Simulation summary

1. orthorhombic CuPt [Pmma]: PBEsol+SOC density of states within about 0.4 eV of the Fermi level 0.971 states/eV per atom
2. D022 Pd₃In, pressure: 2.5 GPa: DFT-r2SCAN volume 15.7 Å³/atom